Computed values

transition-state theory on rev-vdW-DF2//r2SCAN+rVV10 run on a-HfO2 (6.7 OH/nm²), reaction C5H9O2* + H2O → tBuCOOH + OH* at a full inhibitor layer of pivalic acid (bound by tBuCOOH + OH* → C5H9O2* + H2O; 3.3 per nm²), 1.19 nm² supercell, gas pressure 10 Pa (remark: r2SCAN+rVV10 missed its lab check on layers' densities and losses; a higher saddle may lie on the way; includes a rearrangement of the surface; one patch of a glass that a learned potential made) finished: Arrhenius activation energy of the reaction from the adsorbed state (250 °C) = 0.87 eV, log10 of the rate constant of the reaction from the adsorbed state in s⁻¹ (250 °C) = 4.1
optB88-vdW//r2SCAN+rVV10 run on bare Cu(111), reaction AlH3(NMe3) → AlH3* + NMe3* (AlH3(NMe3) = trihydrido(trimethylamine)aluminium) at a full inhibitor layer of butanethiol (bound by BuSH → C4H9S* + ½ H2; 6.1 per nm²), less one molecule per cell,, 1.48 nm² cell (remark: not checked against measurements; other bonds change too) finished: reaction energy (from the separated reactants to the adsorbed products) = -0.64 eV